Formula	Space group	System	measured	Functional	Remark	Result
La3CdAlS7	P6_3	neutral Cd interstitial (Cd_i), 24-atom cell, μi = μi(pure element)	-	MACE-MPA-0 (machine-learned potential)	-	formation energy 2.35 eV
Zr2Mo3Si4	P2_1/c	-	-	PBEsol	-	bulk modulus 201 GPa
Pt2In3	P-3m1	Hf substituting for In (11-fold site), 5.56% Hf	-	PBEsol	-	density of states within about 0.4 eV of the Fermi level 0.266 states/eV per atom
La2Pt4InSi3	C222	Zn-on-Si substitution (ZnSi) (4-fold site), 1/9 substitution	-	r2SCAN	-	density of states within about 0.4 eV of the Fermi level 0.496 states/eV per atom
(110)-oriented L10 FeNi surface	-	3.5 Å thick film	-	PBEsol	-	surface energy 2.68 J/m²
(10-10)-oriented KFeMo2O8 surface	P-3m1	9.8 Å thick film	-	PBEsol+SOC	doubtful: it includes the strain energy of another functional's geometry	surface energy 1.58 J/m²
(100)-oriented AuAsO3 surface	C2/m	7.3 Å thick film	-	HSE06	-	ionization potential 6.42 eV
SrMgZnGe2	I-4m2	neutral Ge-on-Zn antisite defect (GeZn), 25-atom cell, μi = μi(pure element)	-	HSE06	doubtful: it includes the strain energy of another functional's geometry	formation energy 1.09 eV
sanmartinite (zinc tungstate)	-	Se-on-O substitution (SeO) (2-fold site), 1/16 substitution	-	WC	doubtful: it includes the strain energy of another functional's geometry	substitution energy 5.01 eV
Ba2Sb2As3P	P1	-	-	r2SCAN	-	mean distance from P to its 2 nearest neighbours 2.447 Å
NbRh5Si	P4/mmm	neutral Rh-on-Si antisite defect (RhSi), 28-site supercell	-	PBEsol	-	density of states within about 0.4 eV of the Fermi level 0.899 states/eV per atom
InAlTe3	R3m	sheet, 1 layer	-	HSE12	doubtful	work function 5.57 eV
Al5PAsSb3	R3m	(11-20) surface, 4.2 Å film	-	PBEsol	-	ionization potential 5.41 eV
TaNi2P2	-	(11-20) film, about 15 Å thick (on the ordered crystal's own axes), with Pt for the outermost Ni	-	HSE06	-	theoretical band gap 0.00 eV
cadmium diarsenide	I4_122	Au-on-As substitution (AuAs), 1/16 substitution	-	LDA	doubtful: it includes the strain energy of another functional's geometry	substitution energy 1.33 eV
FeSi-type OsSi	P213	-	-	r2SCAN	doubtful: two programs disagree under PBEsol	hole mass (harmonic mean over directions) 0.971 m_e
fluorite-type PtSn2	-	Co-on-Pt substitution (CoPt), 1/8 substitution	-	PBEsol	doubtful	density of states within about 0.4 eV of the Fermi level 0.338 states/eV per atom
(11-20)-oriented TiAuAl surface	P-6m2	8.7 Å thick film	-	PET-OMat-S (machine-learned potential)	-	surface energy 1.51 J/m²
Mo2S2SeTe	-	As-on-S substitution (AsS) (site 2 of 2) in a sheet, 8.33% As substitution	-	HSE06	doubtful	work function 5.20 eV
Ta3Mo	P4/nmm	neutral Mo vacancy, 32-atom cell	-	PBEsol	-	density of states within about 0.4 eV of the Fermi level 1.027 states/eV per atom
ilmenite-type magnesium metasilicate	-	Hf-on-Mg substitution (HfMg), 1/14 substitution	undoped MgSiO3 (enstatite, Pbca): band gap = 8.8 eV (300 K, normal-incidence specular reflectance)	DD-r2SCANH	-	theoretical widest gap near the Fermi level 6.777 eV; theoretical gap between filled and empty levels 3.046 eV; net spin moment of the cell 2 μB
(100)-oriented BaMn2Ge2 surface	I4/mmm	8.1 Å thick film	-	r2SCAN	-	work function 3.33 eV
ScAsTe	P4/nmm	-	-	LDA	doubtful: it includes the strain energy of another functional's geometry	formation energy -1.08 eV per atom
Nb6WCN6	P3m1	-	-	PBEsol+DMFT	-	largest lasting moment of a d shell in the paramagnet 0.040 μB; largest instantaneous moment of a d shell 1.619 μB